DFT results

According to PBEsol, monoclinic cadmium mercury tin sulfide (Cd3HgSn4S4) (No. 8) has a distance from cadmium to the closest atom in its first coordination shell of 2.699 angstrom and a longest Cd–neighbour distance in the first coordination sphere of 3.453 angstrom.
According to HSE06, monoclinic Cd3Ca2Se4Te (No. 8) has a distance from cadmium to the closest atom in its first coordination shell of 2.701 angstrom and a longest Cd–neighbour distance in the first coordination sphere of 3.033 angstrom.
According to r2SCAN, monoclinic Cd4BeMgSe2Te4 (No. 5) has a distance from cadmium to the closest atom in its first coordination shell of 2.680 angstrom and a longest Cd–neighbour distance in the first coordination sphere of 2.824 angstrom.
According to r2SCAN, monoclinic Sr4ZnCdBi4 intermetallic (No. 8) has a distance from cadmium to the closest atom in its first coordination shell of 2.935 angstrom and a longest Cd–neighbour distance in the first coordination sphere of 3.084 angstrom.
According to HSE06, monoclinic GaIn2Cd3P3Se3 (No. 8) has a distance from cadmium to the closest atom in its first coordination shell of 2.541 angstrom and a longest Cd–neighbour distance in the first coordination sphere of 2.668 angstrom.